Simulation summary

When neutral antisite rhodium on the zinc sublattice in IrRh2Zn (I-4m2) (periodic cell with 32 atoms) is calculated with DFT-HSE06 (remark: doubtful: the average over energy may be far from the value at the Fermi level itself, and can even change the other way), the electronic density of states near the Fermi level (within about 0.4 eV) is 0.536 states/eV per atom.

We ran vdW-DF3-opt1 on copper at the platinum position (site 1 of 4) in RuRh4Pt7 (P-3m1) (3.57% Cu substitution) and found that its electronic density of states near the Fermi level (within about 0.4 eV) is 1.492 states/eV per atom.

When antimony at the niobium position in L12 NbRh3 (11.1% Sb substitution) is calculated with DFT-PBEsol, the electronic density of states near the Fermi level (within about 0.4 eV) is 0.635 states/eV per atom.

When V substituting for Nb (8-fold site) in Nb3Ru4In (R-3m) (1 in 12) is calculated with DFT-r2SCAN, the electronic density of states near the Fermi level (within about 0.4 eV) is 0.824 states/eV per atom, the spin polarization ratio near the Fermi energy is 21.91 %, the total spin magnetic moment of the cell is 4.286 Bohr magnetons and the largest local spin magnetic moment μ_spin is 1.704 Bohr magnetons.